Simulation summary

Calculations on Co$_{2}$Fe$_{15}$Sm$_{2}$(1 1 -2) surface (space group #8) with r2SCAN yield a surface formation energy of 2.00 J/m2.